[GGA-PBEsol] Mg2GeTe4 (I-42m): mean electron mass = 0.56 electron masses
[WC] Li2SiS3 (Cmc21), at 6 GPa: calculated band gap = 2.83 eV
[HSE] Mg-La-Pd compound Mg2La2Pd (I4/mmm), -1.5% isotropic strain within the (001) plane (remark: doubtful): energy relative to the unstrained cell = 2.629 meV/atom
[SevenNet-l3i5 (machine-learned potential)] AlGa2PAs2 (I-4m2), uniaxial strain ε = +3% along [100]: volume = 22.9 Å³ per atom
[r2SCAN+D3(BJ)-ATM] laitakarite (Bi4Se3), uniaxial strain ε = -4.5% along [1-100]: calculated band gap = 0.00 eV
[PET-OMat-S (machine-learned potential)] scandium indium aluminum nitride (ScIn2AlN4) (Amm2), P = 15 GPa: volume = 13.0 Å³ per atom
[GGA-PBEsol] Nb-Mo compound NbMo2 (P4/nmm): resistivity at 300 K = 6.1 μΩ cm
[PBE0] magnesium gold fluoride (MgAu2F8) (C2/m), -1.5% isotropic strain within the (001) plane: calculated smallest direct gap = 4.563 eV
[HSE] CaCuTeF (P4/nmm): lowest optical phonon at the zone centre (negative if imaginary) = 52.95 cm⁻¹
[GGA-PBEsol] Au2GaBS4 (I-4): hole mass (harmonic mean over directions) = 0.673 m_e
[GGA-PBEsol] NbTi3C2N2 (I4/mmm): energy of formation = -1.35 eV per atom
[r²SCAN] La-Pd-Ga-Zn compound LaPdGaZn (R3m): density of states within about 0.2 eV of the Fermi level = 0.790 states/eV per atom, mean Fermi velocity = 4.171 10⁵ m/s, Drude plasma energy (mean over directions) = 4.680 eV, Drude plasma energy (in the basal plane) = 5.246 eV, Drude plasma energy (along c) = 3.266 eV, resistivity times mean free path, ρλ (mean over directions) = 12.25 10⁻¹⁶ Ω m²
[DD-r2SCANH] cesium sodium tantalum oxide (Cs2NaTa3O9) (P-3m1): calculated band gap = 3.80 eV
[r²SCAN] LaIn2BiTe4 (P2/m): volume = 35.9 Å³ per atom
[HSE] NaMgPO4 (I-4), P = 20 GPa: lattice constant a = 4.985 Å, lattice constant c = 6.237 Å, density = 3.049 g/cm³, mean distance to the nearest neighbour = 1.651 Å, mean distance from the P site to its 4 nearest neighbours = 1.519 Å
[GGA-PBEsol] Zr-Mo-Au compound Zr2MoAu (Fm-3m), with the lattice vectors of Ti2MoAu (remark: without LO-TO splitting): top optical phonon = 243 cm⁻¹